IrY2Zn (P21/m) by r2SCAN -> phonon-limited resistivity at 300 K along the best direction in r2SCAN 33.92 μΩ cm
NbPS (Immm) by r2SCAN -> phonon-limited resistivity at 300 K along the best direction in r2SCAN 75.21 μΩ cm
As3S4Y8 (C2/m) by r2SCAN -> phonon-limited resistivity at 300 K along the best direction in r2SCAN 43.61 μΩ cm
Cs2Te6Th3 (C2/m) by r2SCAN -> phonon-limited resistivity at 300 K along the best direction in r2SCAN 274.98 μΩ cm
Ag8NdZn4 (I4/mmm) by r2SCAN -> phonon-limited resistivity at 300 K along the best direction in r2SCAN 15.24 μΩ cm
AlGeY (Cmcm) by r2SCAN -> phonon-limited resistivity at 300 K along the best direction in r2SCAN 14.11 μΩ cm, ratio of the highest to the lowest resistivity by direction in r2SCAN 2.00, phonon-limited resistivity at 77 K by Ziman's formula in r2SCAN 2.45 μΩ cm, rise of the phonon-limited resistivity with temperature at 300 K in r2SCAN 0.371 % per K, Drude lifetime of the electrons at 300 K in r2SCAN 15.2 fs, plasma energy in r2SCAN 4.19 eV
Pd2InSe3 (P-3m1) by r2SCAN -> phonon-limited resistivity at 300 K along the best direction in r2SCAN 55.60 μΩ cm
CSnZr2 MAX phase (P63/mmc) by r2SCAN -> phonon-limited resistivity at 300 K along the best direction in r2SCAN 14.13 μΩ cm
NaPd3Si2 (Imm2) by r2SCAN -> phonon-limited resistivity at 300 K along the best direction in r2SCAN 26.84 μΩ cm